Computed values

[HSE06 ΔSCF on r2SCAN geometries] α-Ge, Zr on a lattice site (Zr_Ge), at the measured lattice, charge 0, atom: Ge with 3 Ge at 2.41 to 2.53 Å and 1 Zr at 2.57 Å, 2.6 Å from the defect (remark: such values missed their lab check; one k-point can split like atoms by about 0.3 eV): Ge 2p core-level shift relative to the perfect crystal = -0.50 eV